Simulation summary

Formula; Space group; Case; Functional; Result
NiPt2CoSi4; Pm; -; r2SCAN; "lattice constant a 5.315 Å; cell parameter along the b axis 3.422 Å; lattice constant c 5.854 Å"
zinc-blende SiGe; F-43m; Bi substituting for Si, 1 in 16; PBEsol; "lattice constant a 5.595 Å; doped-site bond distance d_avg, averaged over the 4 nearest neighbours 2.700 Å; ΔV/V (per-atom volumes) 2.094 %"
Co5Ir5Ru2; P3m1; substitutional platinum on the iridium site (site 1 of 5), 6.67% Pt; PBEsol; "lattice constant a 2.657 Å; lattice constant c 24.81 Å; doped-site bond distance d_avg, averaged over the 12 nearest neighbours 2.628 Å; ΔV/V (per-atom volumes) 0.376 %"
ordered In0.25Ga0.75Se; P3m1; substitutional zinc on the indium site, 1 in 4; PBE+D3(BJ); "lattice constant a 3.841 Å; lattice constant c 15.82 Å; doped-site bond distance d_avg, averaged over the 4 nearest neighbours 2.449 Å; ΔV/V (per-atom volumes) -1.907 %"